[DFT-r2SCAN] amorphous In-Ga-Zn oxide (In:Ga:Zn = 3:1:2), O atom (of a hydroxyl; neighbours Zn at 2.14 Å (which has 5 O), In at 2.15 Å (6 O), In at 2.57 Å (6 O); H at 0.979 Å; 0.98 Å from the defect) at interstitial H (charge +1; as a hydroxyl; nearest metals Zn at 2.4 Å, In at 2.5 Å, In at 2.7 Å, Ga at 3.0 Å and In at 3.0 Å) (remark: such values missed their lab check; a learned potential made the glass): quadrupole coupling C_Q of ¹⁷O = -5.13 MHz, field-gradient asymmetry η = 0.31
[HSE06 on r2SCAN geometries] In-Ga-Zn oxide (amorphous, 2:1:2 metal atomic ratio), O atom (bonded to 1 In, 1 Ga and 2 Zn; 2.87 Å from the defect) at an O vacancy (charge +2; the missing O was bonded to 2 In, 1 Ga and 1 Zn; nearest metals Zn at 1.9 Å, Ga at 2.0 Å, In at 2.4 Å, In at 2.6 Å and Ga at 3.3 Å) (remark: such values missed their lab check; a learned potential made the glass): quadrupole coupling C_Q of ¹⁷O = -3.41 MHz